GaAsS3Se (space group P1); PBEsol; formation energy: -0.24 eV per atom
CoYK2O4 (space group Pm, #6); PBEsol; magnetic moment: 0.00 μB per atom